r2SCAN meta-GGA predicts that VFeAs₂ (Pmc2₁) (parallel spin alignment) has a net moment of 0.75 μB per atom.

r2SCAN meta-GGA predicts that neptunium tribromide (NpBr₃) (P6₃/m) ((0001) biaxial strain, ε = +0.8%) has a net moment of 1.00 μB per atom.

DFT (PBEsol) predicts that CoAg (R3̄m) (at 4 GPa) has a net moment of 0.84 μB per atom.

r2SCAN+SOC predicts that CrPt₂Al (P4/mmm) has a net moment of 0.00 μB per atom.

LDA+U predicts that C₃₂H₂₂CuN₈O₄S₄ (P1) (at 4 GPa) has a net moment of 0.00 μB per atom.

HSE06 hybrid DFT gives CrPt4AuP (P4/mmm) (on the lattice of CrPt4CoP) a net moment of 0.60 μB per atom.

DFT (PBEsol) gives Ba₂FeF₆ (I4/mmm) (FM) a net moment of 0.44 μB per atom.

DFT (PBEsol) predicts that Co₃Ni (I4/mmm) (uniaxial ε_[110] = +2%, ε_⊥ = 0) has a net moment of 1.40 μB per atom.

DFT (PBEsol) predicts that Ca2Ti2As2OCl2 (I4/mmm) (+1.5% biaxial strain in the (001) plane, other dimensions held) has a net moment of 0.00 μB per atom.

v2-sregTM gives Mn2Ga3 (P-3m1) a net moment of 0.73 μB per atom.

DFT (PBEsol) predicts that Ni₃Li (I4/mmm) has a net moment of 0.35 μB per atom.

SCAN+rVV10 predicts that VHfS₂Se₂ (C2/m) has a net moment of 0.17 μB per atom.

DFT (PBEsol) predicts that Fe₂BiSbO₈ (Immm) has a net moment of 0.00 μB per atom.

r2SCAN+rVV10 gives Y8Fe2InGa5 (I4/mmm) a net moment of 0.18 μB per atom.

DFT-LDA gives CrSI (Pmmn) a net moment of 1.00 μB per atom.

TM predicts that CsTlVF₂Br₄ (I4̄m2) has a net moment of 0.11 μB per atom.

HSE06 hybrid DFT gives MgRh₄CoGa₂ (P4/mmm) ([001]–[110] shear strain: +2.4%) a net moment of 0.40 μB per atom.

MGGAC gives Ru₂Co₂Cu (I4mm) a net moment of 0.79 μB per atom.

BEEF-vdW predicts that RhNi₃Ag₂ (Amm2) has a net moment of 0.40 μB per atom.

MS2 gives fcc iron (Fm3̄m) (under uniaxial strain of -1.5% in the [110] direction) a net moment of 2.53 μB per atom. Measurements on Fe (fcc, Fm-3m) find a saturation moment per atom of 2.5 μB (film, metastable fcc, epitaxial, high-spin, lattice constant 3.65 A).

HSE06 hybrid DFT gives Fe₅CoRh₂ (I4/mmm) a net moment of 2.41 μB per atom.

mBEEF gives V4CuTe8 (F-43m) a net moment of 0.54 μB per atom.

HISS gives Mn4FePtNi4 (P4mm) (-0.8% biaxial strain in the (001) plane) a net moment of 2.34 μB per atom.

r2SCAN meta-GGA gives CrV₂MoO₆ (R3) ((0001) biaxial strain, ε = -1.6%) (remark: doubtful) a net moment of 0.10 μB per atom.

r2SCAN meta-GGA gives ZrFeNi6 (P4/mmm) a net moment of 0.64 μB per atom.

DFT (PBEsol) gives Fe₇Ni (P2/m) a net moment of 2.09 μB per atom.

r2SCAN meta-GGA gives Fe₂NiB (I4̄) (under uniaxial strain of +0.5% in the [001] direction) a net moment of 1.38 μB per atom.

r2SCAN meta-GGA gives Ba2CoMoO6 (Fm-3m) a net moment of 0.30 μB per atom.

HSE12s gives ReFe₂Si₃ (Cmmm) a net moment of 0.93 μB per atom.

DFT-LDA gives VMoS₃Se (P3m1) a net moment of 0.10 μB per atom.

DFT (PBEsol) predicts that CaLa2RhO6 (R-3) has a net moment of 0.10 μB per atom.

PBE+U predicts that Eu5W2B6 (R-3m) has a net moment of 3.03 μB per atom.